Computed values

Calculations on the HoN (100)/CaIr2P2 (10-10) interface with r²SCAN+rVV10 with HSE06 band edges (remark: 4f levels left out) yield a VBO (HoN relative to CaIr2P2) of -0.71 eV and a CBO (HoN relative to CaIr2P2) of -0.56 eV. With a dielectric-dependent hybrid + SOC, we obtain for a BaxPb1−xHfO3 (x = 0.5)/Sr0.5Pb0.5Hf0.75Sn0.25O3 heterostructure, coherently strained to (001)-oriented Sr0.5Pb0.5Hf0.75Sn0.25O3 a VBO (Ba0.5Pb0.5HfO3 relative to Sr0.5Pb0.5Hf0.75Sn0.25O3) of -0.163 eV, a calculated E_g(Ba0.5Pb0.5HfO3) of 4.350 eV and a calculated E_g(Sr0.5Pb0.5Hf0.75Sn0.25O3) of 4.365 eV. Calculations on CoAl(110) on SrF2(111) (fluorite structure) with r²SCAN+rVV10 with HSE06 band edges yield an n-type Schottky barrier of 3.18 eV. Calculations on PtSeTe on PdSe2 with HSE06 with r²SCAN's spin-orbit shift yield a calculated E_g(PdSe2) of 2.252 eV and a calculated E_g(PtSeTe) of 1.131 eV. Calculations on TiAl(101) on KCl(001) (rock salt structure) with r²SCAN+rVV10 (remark: this method failed a lab check: a work of adhesion's change between two substrates) yield a W_sep of 0.31 J/m², a W_ad (capped at 2γ_metal) of 0.31 J/m² and an equilibrium contact angle of 148 °. Calculations on the MgB2 (10-10)/K2PtS2 (011) interface with r²SCAN+rVV10 yield a shortest distance across the interface of 1.95 Å and an interfacial dipole of 2.85 eV. Calculations on Ni2Si on a Ge (001) substrate with r2SCAN yield an interface energy per unit area of 1.30 J/m². Calculations on the CdSnP2 (100)/CaS (100) interface with r²SCAN+rVV10 with HSE06 band edges yield a VBO (CdSnP2 relative to CaS) of 0.07 eV and a CBO (CdSnP2 relative to CaS) of -2.12 eV. With r2SCAN, we obtain for amorphous SiO2/largely crystalline HfO2 with an oxide layer of 50% Li and 50% Sr (remark: a learned potential made the glass) a threshold-voltage change (ΔV_TH) of -0.884 V, an added thickness of 1.719 Å and an energy relative to the crystalline oxide, normalised per cation of -0.987 eV. With r2SCAN, we obtain for LaZn5 on a 4H-SiC (0001) substrate an interface energy per unit area of 1.72 J/m². Calculations on ZrB12 on a Ge (111) substrate with r2SCAN yield an interface energy per unit area of 1.56 J/m². Calculations on the ThSiO4 (100)/KBr (110) interface with r²SCAN+rVV10 yield a W_sep of 0.90 J/m², a shortest distance across the interface of 2.44 Å and an interfacial dipole of 1.20 eV.